Calculated properties

CuPdSe3 (P21/m) by r2SCAN meta-GGA -> real relative permittivity (n² − k²) at 633 nm -6.6, ε_2 at 633 nm 19
Ca2 Cu2 Rh1 (Immm, orthorhombic) by r2SCAN meta-GGA -> real relative permittivity (n² − k²) at 633 nm -3.4, ε_2 at 633 nm 15
As4 P1 S3 Y8 (R-3m, rhombohedral) by r2SCAN meta-GGA -> real relative permittivity (n² − k²) at 633 nm 5.9, ε_2 at 633 nm 2.9
Ag1 Ga3 Zr2 (Cm, monoclinic) by r2SCAN meta-GGA -> real relative permittivity (n² − k²) at 633 nm 5.3, ε_2 at 633 nm 20
Ca3Ru4Ge4 (I-43m) by r2SCAN meta-GGA -> real relative permittivity (n² − k²) at 633 nm 1.2, ε_2 at 633 nm 11
Hf3C2S (P63/mmc) by r2SCAN meta-GGA -> real relative permittivity (n² − k²) at 633 nm 0.44, ε_2 at 633 nm 16
Ni2 Zn1 Zr1 (Fm-3m, cubic) by r2SCAN meta-GGA -> real relative permittivity (n² − k²) at 633 nm 6.2, ε_2 at 633 nm 18
As2 La1 Pd2 Y1 (P-3m1, trigonal) by r2SCAN meta-GGA -> real relative permittivity (n² − k²) at 633 nm 8.5, ε_2 at 633 nm 23
Al2 Ca1 Pd2 (I4/mmm, tetragonal) by r2SCAN meta-GGA -> real relative permittivity (n² − k²) at 633 nm -18, ε_2 at 633 nm 7.8
ordered AgSe0.5S0.5 (Cm, monoclinic) by r2SCAN meta-GGA -> real relative permittivity (n² − k²) at 633 nm -7.7, ε_2 at 633 nm 11
FeCo3Al4 (P4/mmm) by r2SCAN meta-GGA -> real relative permittivity (n² − k²) at 633 nm 2.7, ε_2 at 633 nm 21
Mo2Zn9Ga3 (P-3m1) by r2SCAN meta-GGA -> real relative permittivity (n² − k²) at 633 nm 11, ε_2 at 633 nm 11
C1 N1 Zr2 (C2/c, monoclinic) by r2SCAN meta-GGA -> real relative permittivity (n² − k²) at 633 nm -1.6, ε_2 at 633 nm 3.6
ordered Ba0.5Sr0.5RhN (P-4m2, tetragonal) by r2SCAN meta-GGA -> real relative permittivity (n² − k²) at 633 nm -0.34, ε_2 at 633 nm 4.3
Al1 Fe6 Si1 (P4/mmm, tetragonal) by r2SCAN meta-GGA -> real relative permittivity (n² − k²) at 633 nm -11, ε_2 at 633 nm 28
Y2GaBi (Cmcm) by r2SCAN+rVV10 -> real relative permittivity (n² − k²) at 633 nm 7.1, ε_2 at 633 nm 16